DFT results

With r2SCAN+U, we obtain for monoclinic WInSr2O6 (P2_1/c) an effective density of valence states at 300 K of 1.6e+20 per cm³, a distance to the next valence band of its spin of 0.05 eV and a distance to the valence top of the other spin of 2.47 eV.

Calculations on monoclinic CoNi3Te8 (C2/m) with r2SCAN+rVV10 yield an interband ε2 (0.5 eV) of 52, an interband ε2 (0.75 eV) of 41, an interband ε2 (1 eV) of 33, an interband ε2 (1.25 eV) of 33, an interband ε2 (1.5 eV) of 29 and an interband ε2 (2 eV) of 22.

Calculations on cubic InGd3N (Pm-3m) with r2SCAN yield a net magnetic moment of 4.4 μB/atom.

Calculations on monoclinic Zn3Se2S (Cc) with r2SCAN yield a shear modulus of 31.9 GPa, a Young's modulus of 82.9 GPa, a Poisson ratio of 0.30, a density of 4.94 g/cm³, a hydrostatic bulk modulus of 69.2 GPa and a universal anisotropy index of 0.83.

With r2SCAN+rVV10, we obtain for C12H8FN2O2V (P-1) an electron density of states mass of 7.9 m_e, an effective density of conduction states at 300 K of 5.6e+20 per cm³, a distance to the next conduction band of 0.09 eV, a hole mass of 6.9 m_e, a hole density of states mass of 6.1 m_e and an effective density of valence states at 300 K of 3.8e+20 per cm³.

With r2SCAN, we obtain for tetragonal Ag3HfSc4 (P4/mmm) a states at the Fermi level of 0.89 per eV per atom.

Calculations on triclinic UCrTl2Cl8 (P-1) with r2SCAN+U+rVV10 yield an electron density of states mass of 11 m_e, an effective density of conduction states at 300 K of 9e+20 per cm³, a distance to the next conduction band of its spin of 0.41 eV, a distance to the conduction bottom of the other spin of 0.95 eV, a hole mass of 22 m_e and a hole density of states mass of 10 m_e.

Calculations on tetragonal Zn2Gd2SbAsO2 (P4mm) with r2SCAN yield an electrons per atom (filled shells, Sb 5s) of 1.7, a band centre from the valence band top (filled shells, Sb 5s) of -9.54 eV, an electrons per atom (filled shells, Sb 5p) of 4.4, a band centre from the valence band top (filled shells, Sb 5p) of -2.73 eV, an electrons per atom (filled shells, As 4s) of 1.7 and a band centre from the valence band top (filled shells, As 4s) of -11.30 eV.

Calculations on orthorhombic Ga13Mg3 (Amm2) with r2SCAN yield an interband ε2 (0.5 eV) of 329, an interband ε2 (0.75 eV) of 177, an interband ε2 (1 eV) of 114, an interband ε2 (1.25 eV) of 71, an interband ε2 (1.5 eV) of 46 and an interband ε2 (2 eV) of 21.

Calculations on C16H20N2O (C2) with r2SCAN + spin-orbit coupling yield a valence spin splitting of 0.00 meV and a conduction spin splitting of 0.00 meV.

With r2SCAN, we obtain for rhombohedral Ir3MnY2 (R-3m) a site moments (Y) of -0.10 μB and a site moments (Mn) of 3.41 μB.

Calculations on tetragonal AlIn4Mg3Ba2 (P-4m2) with r2SCAN yield a mean Bader basin volume (Ba) of 30.2 Å³, a mean Bader basin volume (Mg) of 10.0 Å³, a mean Bader basin volume (In) of 43.0 Å³ and a mean Bader basin volume (Al) of 24.5 Å³.